DFT results

## Pca2₁ Hf0.5Zr0.5O2 with 6.25% Y on cation sites, compensated by vacancies on 1.56% of O sites, (001) film, +3% biaxial strain, one Hf15Zr15Y2O63 SQS
r²SCAN+rVV10 results
average Bader charge of Y: 2.25 e
average Bader charge of Hf: 2.73 e
average Bader charge of Zr: 2.69 e
average Bader charge of O: -1.36 e